Compound  Space group  Functional  Remark  ω_max(Γ) [cm⁻¹]
Hg3Eu  P6_3/mmc  PET-OMat-S (machine-learned potential)  not the ground state; without LO-TO splitting  95
Sn2In2Ag  I4mm  r2SCAN meta-GGA  without LO-TO splitting  105
RuLiO3  R3c  DFT (PBEsol)  without LO-TO splitting  699
Ta7Se12  C2/m  rVV10  without LO-TO splitting  260
SrCaGe  P4/nmm  DFT (PBEsol)  without LO-TO splitting  222
MnTiO4  P2/c  DFT (PBEsol)  not the ground state; without LO-TO splitting  759
ZnCuAuHf  F-43m  PET-OMat-S (machine-learned potential)  without LO-TO splitting  148
Sr8N4O  F-43m  MACE-MPA-0+D3(BJ) (machine-learned potential)  without LO-TO splitting  397
Co3RbO6  C2/m  r2SCAN meta-GGA  without LO-TO splitting  598
La2BaO2  I4/mmm  MACE-MPA-0 (machine-learned potential)  without LO-TO splitting  347
GaRu2W  P4/mmm  DFT (PBEsol)  without LO-TO splitting  228
RhTa5  Cmmm  DFT (PBEsol)  without LO-TO splitting  194
CsCuF3  P4/mbm  SevenNet-0 (machine-learned potential)  without LO-TO splitting  499
Pd2Sc2Ge  C2/c  PET-OMat-S (machine-learned potential)  without LO-TO splitting  228
AlK2F6  P-3m1  PET-MAD-S 1.6 (machine-learned potential)  without LO-TO splitting  577
ScTiIr  Pnma  DFT (PBEsol)  without LO-TO splitting  295